Simulation summary

r²SCAN molecular dynamics run on (-111) facet of monoclinic HfO2, bare before replacement of O by 2 Cl at 0.8 nm⁻², recoil ejection of Hf from the surface, kick along the outward normal to the Hf atom, which has 5 Hf-O and 2 Hf-Cl bonds to the surface and lies 1.77 Å below the highest atom, 1.31 nm² cell at 0 K, one trajectory after a recoil of 25.53 eV, the departing fragment being the kicked atoms with any ligands that hung on them, less any that have broken away finished: force opposing the fragment's departure at 9.94 fs = 6.27 eV/Å, force opposing the fragment's departure at 21 fs = 8.58 eV/Å, force opposing the fragment's departure at 33.33 fs = 7.63 eV/Å, force opposing the fragment's departure at 44.9 fs = 7.66 eV/Å, force opposing the fragment's departure at 61.12 fs = 8.59 eV/Å, force opposing the fragment's departure at 80.46 fs = 2.73 eV/Å